DFT results

Formula & Symmetry & Functional & Result \\
\hline
ZnCuV₂ & Pmma & r2SCAN & worst-axis ρ0λ 15.6 ×10⁻¹⁶ Ω m² \\
Al₇Au₂Sr₃ & R-3m & r2SCAN & K0 65 GPa \\
GaZnCoMn & I-42m & r2SCAN & worst-axis ρ0λ 25.1 ×10⁻¹⁶ Ω m²; transport spin polarisation 36 % \\
MnZn₂CuSe₄ & I-42m & r2SCAN & ΔHf -0.68 eV per atom \\